Calculated properties

r²SCAN gives hexagonal Sc1 Sr1 Zn4 (space group P6/mmm) a formation energy of -0.38 eV per atom. r²SCAN gives Sr6Ag2Ga (space group Fmmm) a formation energy of -0.22 eV per atom. r²SCAN predicts that monoclinic Al1 Cu1 Ni3 Y1 (space group P2/m) has a formation energy of -0.45 eV per atom. r²SCAN predicts that tetragonal Ca2 Ir1 Pd3 Si4 (space group P-4m2) has a formation energy of -0.81 eV per atom. r2SCAN+rVV10 gives trigonal Cs2 Ge3 In6 Te14 (space group P-3m1) a formation energy of -0.50 eV per atom. r2SCAN+rVV10 gives Ba4Si3Br2 (space group P21/c) a formation energy of -1.24 eV per atom. r²SCAN gives tetragonal Ba1 Ga2 Pt2 (space group P4/nmm) a formation energy of -0.87 eV per atom. r²SCAN predicts that monoclinic Cl1 Er1 O4 W1 (space group C2/m) has a formation energy of -2.85 eV per atom.